Computed values

Within HSE06@PBE, a two-dimensional crystal of STeW (180°-twisted bilayer with S in the hollow position) (remark: doubtful) is found to have an ionization potential (IP) of 3.42 eV.
A two-dimensional crystal of SnZnTe₂ (tin zinc telluride) was studied in PBEsol+D3(BJ) (remark: doubtful), where its ionization potential (IP) equals 5.67 eV.
A sheet of WTe2 (two layers, turned 180°, Te over a hollow) was studied in TPSS, where its ionization potential (IP) equals 4.75 eV.
Within rev-vdW-DF2, a two-dimensional crystal of tungsten dioxide is found to have an ionization potential (IP) of 6.69 eV.
A two-dimensional crystal of tin(IV) sulfide (bilayer, 180° twist, S on top of S) was studied in LDA, where its ionization potential (IP) equals 6.91 eV.
A two-dimensional crystal of Ga₂SSe was studied in HSE06@PBE (remark: doubtful), where its ionization potential (IP) equals 6.42 eV.
Within rev-vdW-DF2, a sheet of VTe2 is found to have an ionization potential (IP) of 5.25 eV.
Within PBE, a two-dimensional crystal of Sb₂SnTe₄ is found to have an ionization potential (IP) of 4.90 eV.
Within PBE+D3(BJ), a two-dimensional crystal of In₂SSe (double layer, interlayer rotation 180°, Se at the In top site) (remark: doubtful) is found to have an ionization potential (IP) of 6.07 eV.
Within r2SCAN, a two-dimensional crystal of MoSSe (180°-twisted bilayer with S in the hollow position) (remark: doubtful) is found to have an ionization potential (IP) of 4.66 eV.
Within LDA, a sheet of Ga2TeSe (two layers, turned 180°, Te over Ga) (remark: doubtful) is found to have an ionization potential (IP) of 5.68 eV.
A two-dimensional crystal of tin(IV) selenide was studied in PBE+D3(BJ), where its ionization potential (IP) equals 5.96 eV.